crystal & case & theory & remark & result \\
\hline
amorphous In-Ga-Zn oxide (In:Ga:Zn = 2:1:1) & O atom (bonded to 1 In, 1 Ga and 2 Zn; 3.17 Å from the defect) at an O vacancy holding one H (charge +1; as H on metal; the missing O was bonded to 1 In and 2 Ga; nearest metals In at 1.9 Å, Ga at 2.4 Å, Ga at 2.7 Å, Zn at 3.2 Å and Zn at 3.3 Å) & LAK on r2SCAN geometries & such values missed their lab check; a learned potential made the glass & ¹⁷O C_Q 2.79 MHz \\
amorphous InGaZnO₄ cooled from the melt at 270 K/ps & O atom (bonded to 3 Ga; to 3 Ga and 1 Zn without the defect; 3.64 Å from the defect) at an O vacancy holding two H (charge 0; as two H on metals; the missing O was bonded to 2 Ga and 1 Zn; nearest metals Zn at 1.8 Å, Ga at 2.0 Å, Ga at 2.2 Å, In at 3.6 Å and Zn at 3.7 Å) & DFT (r2SCAN) & such values missed their lab check; a learned potential made the glass; includes a lasting rearrangement of the glass & ¹⁷O C_Q -4.92 MHz; asymmetry ηQ of the quadrupole coupling tensor 0.58 \\